DFT results

According to RPBE, the Σ9 (114)[1-10] symmetric tilt grain boundary in rock-salt TaC (remark: not checked against measurements) has an excess energy of the grain boundary per unit area of 1.916 J m⁻².
At the RPBE//r2SCAN+rVV10 level, the reaction SiHCl* → Si* + HCl(g) (elimination from an adsorbed fragment; the group's Cl leaves with one of its own H atoms) bridging the two atoms of one dimer (Si and Si) on otherwise clean Si(001)-2×1 (2.36 nm² cell) (remark: not checked against measurements; the path was followed in a higher electronic state; the products lie above the transition state; the saddle covers only part of the step) shows an overall energy barrier including desorption (largest rise from any state to a later one) of 2.09 eV.
According to rev-vdW-DF2, the reaction SiHCH3* → CH3* + SiH* on Ru(0001) (remark: not checked against measurements; a bond is so stretched that an adsorbate may be little more than its pieces) has a reaction energy with each species adsorbed separately of 0.40 eV.
According to rev-vdW-DF2, a self-adatom on Mo(110) precovered with 14.3 Si atoms nm⁻² (cell cross-section 1.12 nm^2) (remark: the surface itself rearranges) has a Bader net charge Q_ads of 0.16 e, an adsorption-induced work function shift Δφ of -0.13 eV and an ω_max of the adsorbate (harmonic) of 236 cm^-1.